First-principles data

When a (100) slab of MnCo<sub>4</sub>Ni<sub>4</sub> (about 11 Å thick (on the ordered crystal's own axes), with Fe for the outermost Ni) is calculated with r2SCAN meta-GGA, the work function Φ is 4.0 eV.